First-principles data

LDA predicts that a neutral H interstitial in ScCoH3 (Cmcm) (40-atom cell) has a N(E) within ~0.4 eV of E_F of 0.314 states/eV per atom, a total spin magnetic moment of the cell of 0.000 μB and a maximum atom-resolved spin moment of 0.000 μB.
PBEsol predicts that a B(C) center (site 4 of 7) in monoclinic Hf4Zr3C7 (No. 8) (sublattice concentration 1/21) has a N(E) within ~0.4 eV of E_F of 0.169 states/eV per atom.
PBEsol gives a Hg(Ga) center in cubic ZrCu2Ga (No. 225) (sublattice concentration 1/8) a N(E) within ~0.4 eV of E_F of 0.287 states/eV per atom.
r2SCAN gives tetragonal NiAgCu2 (No. 139) a N(E) within ~0.4 eV of E_F of 0.594 states/eV per atom.
MS-B86bl predicts that a Ga(Zn) center in tetragonal CaCu2Zn2 (No. 139) (sublattice concentration 1/10) has a N(E) within ~0.4 eV of E_F of 0.422 states/eV per atom.
WC gives orthorhombic CaAuZn2Ga (No. 42) a N(E) within ~0.4 eV of E_F of 0.445 states/eV per atom.
r2SCAN+SOC predicts that a neutral As(Mo) center (site 3 of 3) in monoclinic WMo3P6As2 (No. 8) (36-atom supercell) has a N(E) within ~0.4 eV of E_F of 0.212 states/eV per atom.
HSE06 gives a Fe(Ir) center in trigonal ZrIrP (No. 157) (sublattice concentration 1/9) a N(E) within ~0.4 eV of E_F of 0.323 states/eV per atom, a spin polarization near E_F of 1.96 %, a total spin magnetic moment of the cell of 3.702 μB and a maximum atom-resolved spin moment of 2.788 μB.
r2SCAN gives Na2MoF6 (P-31m) a N(E) within ~0.4 eV of E_F of 0.463 states/eV per atom, a spin polarization near E_F of 100 % and a maximum atom-resolved spin moment of 1.754 μB.
r2SCAN gives a Cu(Ir) center in tetragonal CoIrSi4 (No. 123) (sublattice concentration 1/4) a N(E) within ~0.4 eV of E_F of 0.258 states/eV per atom.
LDA predicts that a neutral O interstitial in Ag7Cu (I4/mmm) (32-atom cell) has a N(E) within ~0.4 eV of E_F of 0.278 states/eV per atom.
LDA predicts that orthorhombic IrPdCoNiSi2 (No. 25) has a N(E) within ~0.4 eV of E_F of 0.721 states/eV per atom and an excess enthalpy over a mechanical mixture of P4mm IrPdNi2Si2 and P4mm IrPdCo2Si2 of 2.467 meV atom⁻¹.
PBEsol predicts that triclinic Y3Pb2Si2 (No. 2) has a N(E) within ~0.4 eV of E_F of 0.484 states/eV per atom.
PBEsol predicts that a neutral Vac(Hg) center in trigonal Hg2NbF6 (No. 162) (27-atom supercell) has a N(E) within ~0.4 eV of E_F of 0.067 states/eV per atom.
PBEsol predicts that hexagonal HfZr5N6 (No. 187) has a N(E) within ~0.4 eV of E_F of 0.251 states/eV per atom.
HSE12s predicts that S substituting for N (site 1 of 2) in In4N2PAs (P1) (1 in 8) has a N(E) within ~0.4 eV of E_F of 0.066 states/eV per atom.
rev-vdW-DF2 gives monoclinic NbMo2SSe5 (No. 8) a N(E) within ~0.4 eV of E_F of 0.394 states/eV per atom.
r2SCAN predicts that rhombohedral Sc4RuCu2Zn (No. 166) has a N(E) within ~0.4 eV of E_F of 0.631 states/eV per atom.
MS1 gives hexagonal Ba3CrN3 (No. 176) a N(E) within ~0.4 eV of E_F of 0.141 states/eV per atom.
GAM predicts that A15 Mo3Pt (Pm-3n) has a N(E) within ~0.4 eV of E_F of 1.010 states/eV per atom.
HSE06 gives F substituting for N (next to 2 Hf, 3 Nb and 1 Zr) in HfZrNb2N4 (C2/m) (12.5% F) (remark: doubtful: this method may have relaxed the cell to another structure than the given one) a N(E) within ~0.4 eV of E_F of 0.160 states/eV per atom.
HSE06 predicts that tetragonal Ti4FeZn (No. 123) has a N(E) within ~0.4 eV of E_F of 0.493 states/eV per atom.
r2SCAN predicts that a neutral Au(In) center (11-fold site) in hexagonal BaAu4In6 (No. 187) (33-atom supercell) has a N(E) within ~0.4 eV of E_F of 0.348 states/eV per atom.
r2SCAN gives a W(Nb) center in monoclinic Ta5Nb2MoC8 (No. 12) (sublattice concentration 1/4) a N(E) within ~0.4 eV of E_F of 0.322 states/eV per atom.